Calculated properties

| Formula | System | Method | Remark | Result |
|---|---|---|---|---|
| InGaZnO₄ in the amorphous state | O atom (bonded to 1 Ga and 2 Zn; 3.07 Å from the defect) at an O vacancy holding two H (charge 0; as two H on metals; the missing O was bonded to 1 Ga and 2 Zn; nearest metals Zn at 1.5 Å, Zn at 2.7 Å, Zn at 2.8 Å, Zn at 3.5 Å and Ga at 3.5 Å) | HSE06 on r²SCAN geometries | such values missed their lab check; a learned potential made the glass; the structure isn't a minimum in HSE06; includes a lasting rearrangement of the glass | C_Q(¹⁷O) -2.61 MHz |
| a-In–Ga–Zn–O with cation ratio In:Ga:Zn = 2:2:1 | O atom (bonded to 1 In and 3 Ga at 1.95 to 2.06 Å), sample 5, generated by quenching, no defect introduced | r²SCAN with semicore states | such values missed their lab check; a learned potential made the glass | C_Q(¹⁷O) 2.23 MHz |
| amorphous In-Ga-Zn oxide (In:Ga:Zn = 1:1:4) | O atom (bonded to 1 In and 3 Zn at 1.97 to 2.19 Å) (the higher in coupling of 2 such), defect-free, quenched sample 2 | r²SCAN with semicore states | such values missed their lab check; a learned potential made the glass | C_Q(¹⁷O) 2.74 MHz |
| non-crystalline In-Ga oxide of metal composition In:Ga = 1:5 | O atom (bonded to 1 In and 2 Ga; 2.36 Å from the defect) at interstitial H (charge +1; as a hydroxyl; nearest metals In at 2.4 Å, Ga at 2.5 Å, In at 2.6 Å, Ga at 3.0 Å and Ga at 3.4 Å) | LAK on r²SCAN geometries | such values missed their lab check; a learned potential made the glass | C_Q(¹⁷O) 5.03 MHz |
| a-In–Ga–Zn–O with cation ratio In:Ga:Zn = 1:3:2 | O atom (bonded to 1 In, 1 Ga and 1 Zn; 3.45 Å from the defect) at interstitial H (charge -1; as H on metal; nearest metals Ga at 1.5 Å, Zn at 2.5 Å, In at 2.5 Å, Ga at 3.0 Å and Zn at 3.4 Å) | HSE06 on r²SCAN geometries | such values missed their lab check; a learned potential made the glass; usually not the lowest form at this charge | C_Q(¹⁷O) 5.96 MHz |
| non-crystalline In-Zn oxide of metal composition In:Zn = 2:1 | O atom (bonded to 3 In and 1 Zn at 2.09 to 2.22 Å), sample 2, generated by quenching, no defect introduced | HSE06 on r²SCAN geometries | such values missed their lab check; a learned potential made the glass | C_Q(¹⁷O) 1.38 MHz |
| a-In–Ga–Zn–O with cation ratio In:Ga:Zn = 4:2:3 | O atom (neighbours Ga at 1.79 Å (which has 4 O), Zn at 2.03 Å (4 O), In at 2.06 Å (5 O); 2.32 Å from the defect) at an O vacancy (charge +2; the missing O was bonded to 2 In, 1 Ga and 1 Zn; nearest metals Ga at 2.1 Å, In at 2.4 Å, In at 2.5 Å, Zn at 2.7 Å and In at 3.0 Å) | HSE06 on r²SCAN geometries | such values missed their lab check; a learned potential made the glass | C_Q(¹⁷O) 6.05 MHz; EFG asymmetry parameter η 0.72 |
| a-In–Ga–Zn–O with cation ratio In:Ga:Zn = 1:1:2 | O atom (of a hydroxyl; neighbours Zn at 2.03 Å (which has 4 O), Zn at 2.07 Å (4 O), In at 2.27 Å (6 O); H at 0.988 Å; 0.99 Å from the defect) at interstitial H (charge +1; as a hydroxyl; nearest metals Zn at 2.2 Å, Zn at 2.5 Å, Zn at 2.5 Å, In at 2.7 Å and Zn at 3.1 Å) | LAK on r²SCAN geometries | such values missed their lab check; a learned potential made the glass | C_Q(¹⁷O) -5.27 MHz; EFG asymmetry parameter η 0.23 |
| non-crystalline In-Ga oxide of metal composition In:Ga = 3:1 | O atom (bonded to 1 In and 2 Ga; to 1 In and 3 Ga without the defect; 3.74 Å from the defect) at interstitial H (charge -1; as a hydroxyl; nearest metals Ga at 2.4 Å, Ga at 2.5 Å, In at 2.7 Å, Ga at 2.8 Å and In at 3.0 Å) | LAK on r²SCAN geometries | such values missed their lab check; a learned potential made the glass; it may ionize in a larger cell; metals trap two of the electrons, and in HSE06 such forms are almost never as stable as charge +1; includes a lasting rearrangement of the glass | C_Q(¹⁷O) -4.68 MHz |
| non-crystalline In-Ga oxide of metal composition In:Ga = 1:1 | O atom (bonded to 3 Ga; 2.58 Å from the defect) at an O vacancy (charge 0; the missing O was bonded to 1 In and 2 Ga; nearest metals Ga at 1.6 Å, In at 1.6 Å, Ga at 2.7 Å, Ga at 3.0 Å and In at 3.2 Å) | r²SCAN | such values missed their lab check; a learned potential made the glass | C_Q(¹⁷O) 4.69 MHz; EFG asymmetry parameter η 0.47 |
| amorphous In-Ga-Zn oxide (In:Ga:Zn = 3:2:1) | O atom (bonded to 3 In and 1 Ga; 3.19 Å from the defect) at an O vacancy (charge +2; the missing O was bonded to 2 In and 1 Ga; nearest metals In at 2.0 Å, In at 2.4 Å, Ga at 2.6 Å, Ga at 3.0 Å and Ga at 3.4 Å) | r²SCAN | such values missed their lab check; a learned potential made the glass | C_Q(¹⁷O) -4.03 MHz; EFG asymmetry parameter η 0.15 |
| a-In–Ga–Zn–O with cation ratio In:Ga:Zn = 4:1:1 | O atom (bonded to 3 In; 2.66 Å from the defect) at an O vacancy (charge 0; the missing O was bonded to 3 In and 1 Zn; nearest metals In at 1.7 Å, In at 2.1 Å, Zn at 2.3 Å, In at 2.4 Å and Zn at 3.3 Å) | r²SCAN | such values missed their lab check; a learned potential made the glass; it may ionize in a larger cell | C_Q(¹⁷O) 1.66 MHz; EFG asymmetry parameter η 0.52 |